First-principles data

wurtzite-type GaN with beryllium substituted on 16.7% and germanium on 16.7% of the cation sites, zero stress, one Ga32Be8Ge8N48 SQS supercell, coherent switching path through the planar layered-hexagonal structure
functional: r2SCAN meta-GGA
remark: the same calculation in r2SCAN+rVV10 missed its lab check; real films switch at far lower fields
intrinsic switching field from the maximum slope of the energy path, forward: 38.5 MV/cm
theoretical intrinsic coercivity from the steepest slope of the polarization-reversal path, backward: 39.1 MV/cm

amorphous multicomponent oxide with In, Ga and Zn cations in a mole ratio of 1:1:2, O atom (bonded to 1 In and 2 Zn; 3.07 Å from the defect) at an O vacancy (charge +2; the missing O was bonded to 2 In and 2 Zn; nearest metals Zn at 2.3 Å, In at 2.3 Å, In at 2.3 Å, Zn at 2.8 Å and Zn at 3.2 Å)
functional: LAK on r2SCAN geometries
remark: such values missed their lab check; a learned potential made the glass
C_Q(¹⁷O): 5.18 MHz

zinc-blende AlSb, hydrogen substitutional on antimony, neutral, off-site H, vacancy–interstitial-like, defect concentration 1×10²⁰ cm⁻³
functional: PBEsol (partly with r2SCAN force constants) + T-matrix and Boltzmann transport
remark: the same calculation in r2SCAN missed its lab check; rough, as an atom is too loosely held to be harmonic
κ_lat at 300 K with boundary scattering (L = 20 nm): 2.68 W/m-K
κ_lat at 300 K with boundary scattering (L = 100 nm): 3.82 W/m-K
κ_lat at 300 K with boundary scattering (L = 1000 nm): 4.65 W/m-K

Ru1 Si1 in Pm-3m, #221, Al(i) migration
functional: r2SCAN meta-GGA
magnetic moment of Al in the lowest-energy state: 0 μB
relaxation volume Ω_rel of the lowest-energy state: 25.3 Å³
shortest Al-Ru distance in the lowest-energy state: 2.59 Å
shortest Al-Si distance in the lowest-energy state: 2.70 Å

six-coordinate site of α-AlF3(01-12), reaction Al(CH3COO)* + F* + CH3COOH(g) → Al(CH3COO)2* + HF(g) at a top Al atom (originally bonded to 6 F), 1.92 nm² supercell
functional: ωB97M-V//r2SCAN+rVV10
remark: not checked against measurements; a state may be metastable
energy of reaction for ligand uptake: -0.46 eV

amorphous-phase Zn2SiO4, reaction Si-O + H2 → Si-H + H-O of one molecule with one Si-O bond, at a representative 1.6 Å Si–O bond, with the attacked Si coordinated by 4 O, and the leaving O by 1 Si and 2 Zn at 96° and 149° to that bond
functional: r2SCAN+rVV10
remark: this method missed its lab check on reaction energies; a learned potential made the glass; other bonds change too; the search is unsure in glasses with a metal; reducing the cations instead may be far more favourable; the attacked bond doesn't fully break
Gibbs free energy of reaction at 25 °C with each gas at 1 bar: 1.63 eV
Gibbs free energy of reaction at 400 °C with each gas at 1 bar: 2.12 eV
Gibbs free energy of reaction at 900 °C with each gas at 1 bar: 2.78 eV

bare (0001)-oriented cobalt surface, N atom (bonded to N and C, and to 2 Co of the surface) of intact adsorbed benzotriazole, at a coverage of 1.19/nm²
functional: r2SCAN ΔSCF on r2SCAN+rVV10 geometries
remark: its lab check passed, but had no case like this
N 1s binding energy (referenced to the Fermi level, calibrated to one measured line): 399.56 eV

precursor complex in the gas-phase ligand metathesis of Mo(CH3)3F3 with Al(CH3)3 giving Mo(CH3)4F2 and Al(CH3)2F, spin singlet
functional: PBE0-D3(BJ)//ωB97X-D3(BJ)
remark: not checked against measurements
298 K enthalpy referenced to the isolated reactants: -64.3 kJ/mol

alpha-Al2O3, carbon substitutional on aluminum next to a lanthanum substitutional on aluminum, charge +2, spin 1/2, about C1 symmetry, nucleus: Al with 6 O at 1.84 to 1.97 Å, 3.75 Å from the atom with the most spin
functional: PBEsol on HSE06 geometries
atomic spin population (Voronoi partitioning): 0.013 electrons

In2O3 (Ia-3) doped with bismuth to 4.8×10²⁰ cm⁻³ (1.56% of the indium sites), neutral impurity under periodic boundary conditions, site surrounded by 6 O, site-symmetry group -3, cell held at the undoped r2SCAN lattice, without spin-orbit coupling
functional: LAK on r2SCAN geometries
remark: not checked against measurements; another form is close in energy, and other methods may prefer it
CB group velocity divided by that of the pristine host, corrected for supercell folding and taken at the level one electron per impurity atom would reach: 0.94
conduction-band unfolding weight at the nominal Fermi energy for one electron per impurity: 89 %
proportion of conduction-band wavefunction weight on Bi sites at EF assuming one electron per dopant: 1.3 %
site-projected conduction-band weight (replaced atom, before doping, at the level reached with one electron per dopant): 1.0 %

gas-phase adduct of CoCl2 with HCOOH preceding protonolysis to Co(HCOO)Cl and HCl, quartet state
functional: ωB97X-D3(BJ)
distance between the Co and Cl atoms whose bond is broken in the reaction: 2.21 Å
cobalt-chlorine bond order from Mayer analysis for the bond that the reaction breaks: 0.79
distance between the H and O atoms whose bond is broken in the reaction: 1.01 Å
hydrogen-oxygen bond order from Mayer analysis for the bond that the reaction breaks: 0.85
r(Co–O) for the bond made in the reaction: 2.03 Å
MBO(Co–O) for the bond formed during the reaction: 0.36

reaction CoCp(CO)2* → Co(CO)2* + (Cp)* on Co/Si-terminated CoSi(100) precovered with 1.9 (Cp) per nm², supercell area of 1.56 nm²
functional: harmonic transition-state theory on RPBE//rev-vdW-DF2
remark: the barrier may be far too high, as the path may not begin at the reactant's lowest pose; may be too fast, as any rise to the separated fragments isn't counted
log10(reaction probability per collision from the gas) at 300 °C, site blocking by the layer ignored: -12.9